Calculated properties

When interstitial O near the interface of amorphous Al2O3 on amorphous InGaZn4O7 (0.1 Å into the amorphous Al2O3 from interface 1, bonded to 2 O at charge +2, bonded to 2 Al + 3 Zn at charge -2) is calculated with DFT-HSE06 (remark: one site in one model; the defect moves or rebonds away from this site; not converged with the cell's size; its depth differs with its charge; this method missed its lab check), the U_eff (q = 0) is 0.83 eV.
We ran DFT-HSE06 on a phosphorus–fluorine defect pair (P_Si–Fᵢ) in 4H-SiC (4H polytype, charge +1, spin 1/2, on the quasi-cubic site of Si, about C1 symmetry, nucleus: Si with 4 C at 1.83 to 1.88 Å, 1.83 Å from the atom with the most spin) (remark: this charge is never the stable one) and found that its Voronoi spin population of the atom is 0.013 electrons, its s-orbital spin population in the atom's PAW sphere is -0.004 electrons, its p-projected spin magnetization within the atom's PAW sphere is -0.009 electrons and its d-orbital spin population in the atom's PAW sphere is 0.015 electrons.
When a vacant O site near the interface of orthorhombic-phase HfO₂(100) on amorphous SiO₂ (0.3 Å into the orthorhombic HfO2 from interface 2, total charge +1, reaction: H in the O vacancy → the vacancy + H on a nearby anion) is calculated with HSE06 + transition-state theory with a kT/h prefactor (remark: one path at one site in one model; not checked against measurements), the log10 of the ZPE-corrected forward rate constant in s⁻¹ at 125 °C is -14.0, the log10 of the ZPE-corrected forward rate constant in s⁻¹ at 400 °C is -2.8, the log10 k_−1 (k_−1 in s⁻¹, reverse step, ZPE-corrected) at 125 °C is -0.2 and the log10 k_−1 (k_−1 in s⁻¹, reverse step, ZPE-corrected) at 400 °C is 5.4.
We ran transition-state theory with Eckart tunneling on r²SCAN-D4//ωB97X-D3(BJ) on the gas-phase abstraction Al(CH₃CH(CH₃)O)(CH₃)₂ + NH₂ -> Al(CH₃CH(CH₂)O)(CH₃)₂ + NH₃ (remark: overstated, as the saddle lies below the reactants) and found that its log10 k at 100 °C (high-pressure limit, k in cm³ molecule⁻¹ s⁻¹) is -9.2, its log10 k at 200 °C (high-pressure limit, k in cm³ molecule⁻¹ s⁻¹) is -9.2, its log10 k at 300 °C (high-pressure limit, k in cm³ molecule⁻¹ s⁻¹) is -9.2 and its log10 k at 400 °C (high-pressure limit, k in cm³ molecule⁻¹ s⁻¹) is -9.3.
We ran HSE06//r²SCAN+rVV10 on the reaction O(surface) + 1/2 S2(g) → S(surface) + 1/2 O2(g) on initially bare α-Al2O3(0001), after replacing 5.1 O per nm² by S (1.37 nm² cell) (remark: not checked against measurements; a rebuilt layer, which a real surface needn't reach) and found that its avg. reaction energy, zero to current coverage is 2.21 eV.
We ran r²SCAN on HSE06 geometries on substitutional tantalum on the gallium site (Ta_Ga) in zinc-blende GaAs in F4̄3m (charge 0, spin 1, about Td symmetry, nucleus: Ga with 4 As at 2.45 to 2.46 Å, 4.04 Å from the atom with the most spin, mean of 12 alike) (remark: the isotropic part lacks core polarization; in a test radical the isotropic part was over 25% off the all-electron value) and found that its ⁶⁹Ga isotropic hyperfine coupling is 83.5 MHz and its axial hyperfine coupling constant b of ⁶⁹Ga (with A∥ = a + 2b) is 2.63 MHz.
When an uncharged 180° domain wall in an SnS-type monolayer of PbGeS₂ (Ge and S above, Pb and S below) (started on a row with an upper metal, two walls per 6 cells) is calculated with DFT (LDA) (remark: not checked against measurements; the wall may be at a saddle, and functionals differ widely), the wall line energy γDW (negative values indicate a preference for stripes) is 42.97 meV/Å and the ratio of the peak polar displacement between domain walls to that of the monodomain layer is 1.13.
We ran DFT-r2SCAN on Si on Y's site next to Si on Y's site in cubic Y2O3 in Ia-3 (charge +2, C1 symmetry, atom: one of the defect's two Si, with 4 O as neighbours) and found that its ωE (stiffest axis, all other atoms clamped) is 603 cm⁻¹, its ν̃_E (intermediate-stiffness axis, all other atoms fixed) is 595 cm⁻¹ and its Einstein wavenumber along the softest principal axis (all other atoms fixed) is 557 cm⁻¹.
We ran DFT-HSE06 on an added O atom (bonded to 1 O at 1.47 Å, 2 Zn at 2.06 to 2.13 Å and 1 Hf at 2.17 Å; 0.4 Å into the amorphous In3GaZn2O8 from the interface) at interstitial O (charge 0; 0.4 Å into the amorphous In3GaZn2O8 from the interface) in a stack of amorphous HfO2 on amorphous In3GaZn2O8 (remark: one small model of the interface) and found that its ground-state O partial charge from intrinsic atomic orbitals is -0.60 e.
We ran RPBE//r²SCAN+rVV10 on the etch step *TaCl + *Cl → TaCl2(g) (the Ta is an adatom, and takes Cl from the terrace) on Ta(110) with a terrace Cl coverage of 0.8 nm⁻² (1.23 nm² cell) (remark: not checked against measurements; a higher saddle may lie on the way; the product is barely a minimum) and found that its reverse barrier from the adsorbed products is 0.09 eV.
When an In atom (bonded to 6 O; 3.37 Å from the defect) at interstitial H (charge -1; as a hydroxyl; nearest metals Zn at 2.3 Å, Zn at 2.4 Å, Ga at 2.7 Å, Zn at 2.9 Å and Ga at 3.0 Å) in amorphous In-Ga-Zn oxide (In:Ga:Zn = 2:1:3) is calculated with LAK on r²SCAN geometries (remark: such values missed their lab check, which had only other elements; a learned potential made the glass; it may ionize in a larger cell; metals trap two of the electrons, and in HSE06 such forms are almost never as stable as charge +1), the quadrupole coupling constant C_Q of ¹¹⁵In is -209 MHz.
We ran HSE06 on r²SCAN geometries on 4H-SiC (P63mc) with S on 2.78% of the C sites (1.3×10²¹ cm⁻³) (periodic array of neutral dopants, site beside 4 Si (hexagonal), at the undoped r2SCAN lattice, site symmetry m, no spin-orbit coupling) (remark: not checked against measurements; another form is close in energy, and other methods may prefer it; one dopant per cell can't show mixed charge states) and found that its free-carrier-to-dopant ratio n_free/N_dop (carriers in host bands) is 0.00.
We ran HSE06 (partly with r²SCAN force constants) + T-matrix on substitutional phosphorus on the magnesium site (P_Mg) in B1 MgO (charge +1) (remark: not checked against measurements; the defect's scattering is probably a little low; a charged defect's resonance can depend on the cell's size) and found that its frequency of the lowest phonon-scattering resonance, sharp or broad, determined from scattering phase shifts is 6.3 THz.
When the transition state for diffusion of N into the stepped Ir(211) surface (the most weakly bound atom of an adsorbed layer of 5.5 N atoms/nm² (4 per cell), with the others left on the surface, between its most stable site on the surface and that up to 2.15 Å deep) is calculated with rev-vdW-DF2, the largest atomic displacement in the host lattice caused by all the cell's nitrogen atoms together is 0.97 Å and the N-induced host strain energy (supercell total for all N atoms) is 2.74 eV.
When HfS₂ (P-3m1) with 2.08% Cl substitution for S (6.2×10²⁰ cm⁻³) (bulk layered crystal, periodic array of neutral dopants, at the undoped r2SCAN+rVV10 lattice, no spin-orbit coupling) is calculated with LAK on r²SCAN+rVV10 geometries (remark: not checked against measurements), the number of free electrons per dopant atom is 1.
When magnesium at a Σ = 19 (331)[11̄0] symmetrical tilt boundary in an fcc aluminum bicrystal (one solute atom per 0.87 nm²) is calculated with RPBE (remark: the same calculation in r2SCAN missed its lab check), the lowest segregation energy, referenced to a substitutional site in bulk Al (negative values favour segregation) is -0.23 eV.